Benchmark for KDA (KH2AsO4) (I-42d)

Formation energy
- calculated, r²SCAN: -1.46 eV/atom
- calculated, HSE06: -1.401 eV/atom
- expt.: -271.2 kcal/mol, or -1.47 eV/atom (formation enthalpy, 298 K)

Density
- calculated, HSE06: 2.83 g/cm³
- calculated, r²SCAN: 2.92 g/cm³
- expt.: 2.87 g/cm³ (single crystal)